First-principles data

[the study of doping limits (r2SCAN, against HSE06's band edges)] CdMg₄S₅ (space group R3m, #160): n-type doping limit (E_CBM − EF) = -0.092 eV, E_pin(p-type) − E_VBM = 0.11 eV